DFT results

crystal  symmetry  system  functional  remark  formation energy E_f [eV]
WMo₃Se₈  Imm2, #44  neutral vacant selenium site (Va_Se) (site 3 of 4), 24-atom simulation cell, with respect to the elemental phases  DFT-HSE06  doubtful: it includes the strain energy of another functional's geometry  3.16
Tl₂Cu₂HfSe₄  C2/m, #12  neutral vacant thallium site (Va_Tl), 27-atom simulation cell, with respect to the elemental phases  DFT-r2SCAN  -  0.61
Y₆ZrO₁₂  R3̄, #148  neutral native oxygen interstitial (Oᵢ), 38-atom simulation cell, with respect to the elemental phases  r2SCAN+D3(BJ)  doubtful: it includes the strain energy of another functional's geometry  0.39
TiSnPt₂Se₈  C2/m, #12  neutral platinum antisite on the selenium site (Pt_Se) (site 3 of 4), 24-atom simulation cell, with respect to the elemental phases  r2SCAN+rVV10  -  1.33
WRu₃Ge₄  R3, #146  neutral vacant ruthenium site (Va_Ru), 32-atom simulation cell, with respect to the elemental phases  AM05  doubtful: it includes the strain energy of another functional's geometry  1.13
Co₃CuAl₄  P4/mmm, #123  neutral vacant aluminum site (Va_Al) (13-fold site), 32-atom simulation cell, with respect to the elemental phases  WC  doubtful: it includes the strain energy of another functional's geometry  2.60
VS₂N₃Br₂  P1̄, #2  neutral interstitial xenon (Xeᵢ), 32-atom simulation cell, with respect to the elemental phases  r2SCAN+D3(BJ)  -  1.44
Y₁₂In₃Al  P4/mmm, #123  neutral indium antisite on the yttrium site (In_Y) (site 5 of 5), 32-atom simulation cell, with respect to the elemental phases  DFT-PBEsol  -  -0.50